Computed values

Task: estimate the optB86b-vdW on r2SCAN geometries result for Cu diffusion by exchange with a vacancy in RhSi in #62 (substitutional on the Rh site, paired with a Rh vacancy, b < a < c setting) (remark: the same calculation in r2SCAN missed its lab check; an upper bound).
Answer: activation energy of diffusion at a fixed vacancy concentration 2.46 eV

Q: What does LAK on r2SCAN geometries give for an O atom (bonded to 2 In and 1 Zn at 1.88 to 2.13 Å) in amorphous In-Zn oxide (In:Zn = 1:2) (defect-free, quenched sample 4) (remark: such values missed their lab check; a learned potential made the glass)?
A: The quadrupole coupling C_Q of ¹⁷O is 2.45 MHz.